Computed values

InAuCuSb (space group P3m1), (11-20) facet, 8.6 Å film; PBE; density of states within about 0.2 eV of the Fermi level 0.540 states/eV per atom
β-NbNO; PBEsol; shortest distance between two atoms 1.986 Å